Computed values

With optB88-vdW//rev-vdW-DF2, we obtain for O2* dissociation to 2 O* on the Ir(111) surface covered with 1.2 EtCp per nm² (cell cross-section 1.61 nm^2) (remark: the same calculation in rev-vdW-DF2 missed its lab check on clean surfaces' barriers; any barrier to entering the layer is left out) an ETS relative to the gas-phase reactant of -1.53 eV.
Calculations on the reaction HF* → F* + H* on Mo(110) precovered with 10.7 F per nm² (1.12 nm² cell) with r2SCAN+rVV10//rev-vdW-DF2 (remark: the same calculation in rev-vdW-DF2 missed its lab check on clean surfaces' barriers; the layer has a lower arrangement that the search missed; the layer rearranges into a higher form than its reference, and a lower one may exist; any barrier to entering the layer is left out) yield an ETS relative to the gas-phase reactant of -0.16 eV.
With RPBE//rev-vdW-DF2, we obtain for the reaction Ru(EtCp)(dmpd)* → Ru(EtCp)* + dmpd* on Ru(0001) precovered with 1.3 (EtCp) per nm² (1.59 nm² cell, dmpd: 2,4-dimethylpentadienyl) (remark: only an estimate, as no saddle converged) an ETS relative to the gas-phase reactant of 3.51 eV.
Calculations on the reaction Rh(cod)(Cp)* → Rh(Cp)* + cod* on Rh(111) precovered with 5.1 O per nm² (1.57 nm² cell, cod: 1,5-cyclooctadiene) with optB88-vdW//rev-vdW-DF2 (remark: the same calculation in rev-vdW-DF2 missed its lab check on clean surfaces' barriers; any barrier to entering the layer is left out; DFT didn't follow the whole path) yield an ETS relative to the gas-phase reactant of -0.09 eV.
With RPBE//rev-vdW-DF2, we obtain for SiH2I2(a) → SiH2I(a) + I(a) on the Si-terminated (111) face of TiSi2, Strukturbericht C54 (remark: it probably has a faster way to split) an ETS relative to the gas-phase reactant of 0.59 eV.